DFT results

- (101) tetragonal Bi2GaLa7N2 surface [I4/mmm], half a plane of Ga termination above La: r²SCAN+rVV10 surface formation energy 0.97 J m-2